When the band of the O-H stretch of hydrogen-bonded OH bonded to Si (one mode per cell) at the reacting site after the step O-MoOCl3* + NH3 → O-MoOCl2(NH2)* + HCl (earlier: MoOCl4 binds at O-H and loses Cl as HCl) on α-cristobalite SiO2(101) with 4.9 single silanols per nm² (1.6 nm² cell) is calculated with DFT-PBEsol (remark: the product may have lower forms), the d$_{avg}$ of the bonds involved in the stretching mode is 0.997 Å. When the band of the antisymmetric N-C stretch of CH3 bonded to N (one mode per cell) at the reacting site after the step N-H* + Mo(NtBu)2(NMe2)2 → N-Mo(NtBu)2(NMe2)* + HNMe2 on (0001) surface of β-Si$_{3}$N$_{4}$ bearing 6.0 NH$_{2}$ and 6.0 NH per square nanometer (1.5 nm² per periodic cell) is calculated with DFT-PBEsol (remark: the product may have lower forms), the d$_{avg}$ of the bonds involved in the stretching mode is 1.444 Å. When the band of the O-H stretch of weakly hydrogen-bonded OH bonded to two Zn (one mode per cell) at the reacting site after the step O-H* + HfCl4 → O-HfCl3* + HCl on InGaZnO$_{4}$ (amorphous, surface OH: 6.9 nm⁻²) (1.2 nm² per periodic cell) is calculated with r2SCAN+rVV10 (remark: one small patch, and a learned potential made the glass; the product may have lower forms), the d$_{avg}$ of the bonds involved in the stretching mode is 0.966 Å, the k$_{∥}$ (Cartesian, interatomic, along the bond) is 47.6 eV/Å² and the hydrogen-bonding distance r(H···Cl) is 2.45 Å. We ran rev-vdW-DF2 on the band of the Al-O stretch of O bonded to Al and Hf (one mode per cell) at the reacting site after the step HfCl3* → HfCl2* + Cl* (earlier: HfCl4 dissociates at its bond to Cl) on adsorbate-free α-Al$_{2}$O$_{3}$(0001) (1.4 nm² per periodic cell) (remark: other bonds also changed, which the equation doesn't show; the product may have lower forms) and found that its d$_{avg}$ of the bonds involved in the stretching mode is 1.762 Å.